First-principles data

With r2SCAN, we obtain for Cs5AuSn4 [Cc] a mean atomic volume of 52.8 A^3/atom.

Calculations on RhAl2B [P63/mmc] with PBE yield a mean atomic volume of 13.1 A^3/atom.